Simulation summary

[PBEsol] Hf4CuAu3 (Pmm2): ρ_calc = 15.69 g/cm³, energy relative to competing phases = 105 meV atom⁻¹, electronic density of states at the Fermi level N(EF) = 0.89 per eV per atom
[HSEsol] Mg2P2Se6 (R-3): formation energy per atom = -0.73 eV per atom
[PBEsol] Al5 Ba1 Si2 (P4/mmm): total magnetic moment per atom = 0.00 Bohr magnetons per atom
[r2SCAN] K3WO5 (R-3m): formation energy per atom = -2.07 eV per atom